MoRe4C3 [P-6m2], (10-12) surface / r²SCAN / surface energy: 3.79 J/m²